[DFT (PBEsol)] AlIn3P2Sb2 in Cm: energy of formation = -0.1 eV/atom
[DFT-LDA] S2TeTi in Pmn2_1: calculated band gap = 0.0 eV
[optB88-vdW] NaLuPo2 in R-3m: volume = 33 Å³/atom
[AM05] Mg2SiGeSb4 in I-4 (remark: doubtful): mean electronic relative permittivity = 15.13, long-wavelength refractive index (mean over directions) = 3.889
[HSE06 hybrid DFT] CmPd2 in Fd-3m (remark: not the ground state): volume = 19 Å³/atom
[MS2] ScZnGa2 in R-3m (remark: doubtful: it includes the strain energy of another functional's geometry): energy of formation = -0.4 eV/atom
[PBEsol+D3(BJ)] GeSe8Sn3 in C2: hole mass (harmonic mean over directions) = 0.360 m_e
[r2SCAN meta-GGA] Au2CuIn3Ni3Pd3 in P-1: highest zone-centre vibration of the computed cell = 216.2 cm⁻¹, energy of mixing from PdNiAuIn and PdNiCuIn in the Pmmm structure = 8.444 meV/atom
[DFT (PBEsol)] Al2GeO6Zn in R3: energy of formation = -2.4 eV/atom
[HSE06 hybrid DFT] Ca3N2OZn in P4/mmm: calculated smallest direct gap = 2.146 eV
[r2SCAN meta-GGA] GeSn in P3m1: lowest optical phonon at the zone centre (negative if imaginary) = 37.06 cm⁻¹
[vdW-DF3-opt2] Cs3Pd2RbSe4 in C2: volume = 31 Å³/atom
[r2SCAN meta-GGA] L21 AlAu2Sc: density of states within about 0.2 eV of the Fermi level = 0.428 states/eV per atom, mean Fermi velocity = 7.392 10⁵ m/s, Drude plasma energy (mean over directions) = 6.284 eV, resistivity times mean free path, ρλ (mean over directions) = 10.29 10⁻¹⁶ Ω m²
[r2SCAN meta-GGA] Ca2FN2 in C2/c, constrained to the Ba2N2F lattice: density of states within about 0.2 eV of the Fermi level = 0.362 states/eV per atom
[r2SCAN+D3(BJ)-ATM] AlIn3P4 in I-42m, under biaxial strain of -0.8% in the (100) plane: mean electronic relative permittivity = 8.893, long-wavelength refractive index (mean over directions) = 2.982
[DFT (PBEsol)] Zr4CN in Cmmm: lowest optical phonon at the zone centre (negative if imaginary) = 60.14 cm⁻¹